Calculated properties

With r2SCAN meta-GGA, we obtain for CuF4Na2 in P21/c a mean Cu–neighbor distance (4 nearest neighbors) of 1.913 angstrom.
Calculations on CoCu2S4 in Imma with r2SCAN meta-GGA yield a mean Cu–neighbor distance (4 nearest neighbors) of 2.291 angstrom.